When one Na atom on suspended single-layer h-BN with a 21.8° tilt GB made of 5-7 rings, N-N bonded (adsorbed from below) is calculated with r²SCAN+rVV10 (remark: this method missed its lab check), the h above the central plane of the sheet is -2.91 angstrom.
We ran r²SCAN+rVV10 on lone tin atom on a free-standing one-layer GaSe membrane with one missing Se atom in the top face (where the adatom comes to rest after approaching the upper face) (remark: this method missed its lab check) and found that its h above the central plane of the sheet is 3.20 angstrom.
When 1T-SnS2 monolayer, free-standing, with one top-side S point vacancy and one Li atom (where the adatom comes to rest after approaching the upper face) is calculated with r²SCAN+rVV10 (remark: this method missed its lab check), the h above the central plane of the sheet is 2.65 angstrom.
We ran r²SCAN+rVV10 on one Y atom on free-standing monolayer h-BN with a 21.8° tilt boundary of pentagons and heptagons, with B-B bonds (where it lands from below) (remark: this method missed its lab check) and found that its h above the central plane of the sheet is -1.89 angstrom.
We ran r²SCAN+rVV10 on single V atom on unsupported 1H-phase MoS2 monolayer with a Mo vacancy and three of the S atoms bonded to it also missing, cut from the upper face (where the adatom comes to rest after approaching the upper face) (remark: this method missed its lab check) and found that its h above the central plane of the sheet is 0.22 angstrom.
When lone hafnium atom on a free-standing one-layer GaS membrane with one missing S atom in the top face (where the adatom comes to rest after approaching the upper face) is calculated with r²SCAN+rVV10 (remark: this method missed its lab check), the h above the central plane of the sheet is 2.88 angstrom.
We ran r²SCAN+rVV10 on single Ru atom on free-standing monolayer 1H-WSe2 with one Se of the top layer substituted by O (where the adatom comes to rest after approaching the upper face) (remark: this method missed its lab check) and found that its h above the central plane of the sheet is 2.60 angstrom.
We ran r²SCAN+rVV10 on one Ir atom on free-standing monolayer 1H-MoSe2 with O in place of one Se of the upper face (where it lands from below) (remark: this method missed its lab check) and found that its h above the central plane of the sheet is -2.71 angstrom.
We ran r²SCAN+rVV10 on single Rh atom on free-standing monolayer 1H-MoSe2 with one Se of the top layer substituted by O (adsorbed from below) (remark: this method missed its lab check) and found that its h above the central plane of the sheet is -2.81 angstrom.
We ran r²SCAN+rVV10 on one Cd atom on free-standing monolayer 1H-WS2 with one S vacancy in the upper face (where it lands from above) (remark: this method missed its lab check) and found that its h above the central plane of the sheet is 2.52 angstrom.
When Sn single atom on defective free-standing 1H-MoS2 monolayer with a four-atom vacancy (1 Mo + 3 neighbouring S) cut from the upper side (where the adatom comes to rest after approaching the upper face) is calculated with r²SCAN+rVV10 (remark: this method missed its lab check), the h above the central plane of the sheet is 2.12 angstrom.
We ran r²SCAN+rVV10 on Pd single atom on defective free-standing 1H-WSe2 monolayer with a four-atom vacancy (1 W + 3 neighbouring Se) cut from the upper side (where the adatom comes to rest after approaching the upper face) (remark: this method missed its lab check) and found that its h above the central plane of the sheet is 0.04 angstrom.
When single Ta atom on free-standing monolayer 1H-MoS2 with one S of the top layer substituted by O (adsorbed from below) is calculated with r²SCAN+rVV10 (remark: this method missed its lab check), the h above the central plane of the sheet is -2.44 angstrom.
We ran r²SCAN+rVV10 on single Al atom on freestanding 1H-MoTe2 monolayer with one Te vacancy in the top Te layer (saddle-point geometry for through-sheet diffusion) and found that its h above the central plane of the sheet is -2.51 angstrom, its atoms-in-molecules (AIM) charge on Al is 1.67 e, its Hirshfeld spin moment of Al is 0.19 μ_B, its total spin moment of the cell is 1 μ_B, its minimum Al–Te separation is 2.50 angstrom and its minimum Al–Mo separation is 2.72 angstrom.
When single K atom on freestanding 1H-WSe2 monolayer with one Se vacancy in the top Se layer (adsorbed from below) is calculated with r²SCAN+rVV10 (remark: this method missed its lab check), the h above the central plane of the sheet is -4.21 angstrom.
We ran r²SCAN+rVV10 on single Pd atom on free-standing monolayer 1H-MoSe2 with one Se of the top layer substituted by O (where the adatom comes to rest after approaching the upper face) (remark: this method missed its lab check) and found that its h above the central plane of the sheet is 2.82 angstrom.
We ran r²SCAN+rVV10 on single Cu atom on free-standing ML 1H-MoS2 with an in-plane S divacancy, both vacancies in the top face at adjacent sites (adsorbed from below) (remark: this method missed its lab check) and found that its h above the central plane of the sheet is -2.70 angstrom.
We ran r²SCAN+rVV10 on single Sb atom on freestanding 1H-WS2 monolayer with one S vacancy in the top S layer (where the adatom comes to rest after approaching the upper face) (remark: this method missed its lab check) and found that its h above the central plane of the sheet is 2.08 angstrom.
We ran r²SCAN+rVV10 on single Al atom on freestanding 1H-WS2 monolayer with one S vacancy in the top S layer (saddle-point geometry for through-sheet diffusion) and found that its h above the central plane of the sheet is 0.24 angstrom, its atoms-in-molecules (AIM) charge on Al is 2.21 e, its Hirshfeld spin moment of Al is 0.02 μ_B, its total spin moment of the cell is 1 μ_B, its minimum Al–S separation is 2.16 angstrom and its minimum Al–W separation is 2.37 angstrom.
We ran r²SCAN+rVV10 on single Ga atom on free-standing ML 1H-MoS2 with an in-plane S divacancy, both vacancies in the top face at adjacent sites (where the adatom comes to rest after approaching the upper face) (remark: this method missed its lab check) and found that its h above the central plane of the sheet is 2.65 angstrom.